Simulation summary

Formula  System  Functional  Remark  Optical permittivity perpendicular to c  Optical permittivity along c
wurtzite Al0.75Sc0.25N co-doped with Mg on 2.08% of cation sites and O on 2.08% of anion sites  fully relaxed, single Al35Sc12MgN47O SQS  GGA-PBEsol  the same calculation in r2SCAN+rVV10 missed its lab check  5.18  5.43
wz-Al0.75Sc0.25N containing substitutional C and O at anion-site fractions of 4.17% and 4.17%, respectively  fully relaxed, single Al36Sc12C2N44O2 SQS  DFT-LDA  the same calculation in r2SCAN+rVV10 missed its lab check  5.20  5.66
wurtzite Al0.67Sc0.33N with 12.5% Ca on the cation sublattice compensated by V_N on 4.17% of N sites  fully relaxed, single Al26Sc16Ca6N46 SQS  r²SCAN+rVV10  this method missed its lab check  5.19  5.49
wurtzite Al0.75Sc0.25N with In on 8.33% of the cation sites  stress-free, one quasi-random Al32Sc12In4N48 cell  GGA-PBEsol  the same calculation in r2SCAN+rVV10 missed its lab check  5.40  5.68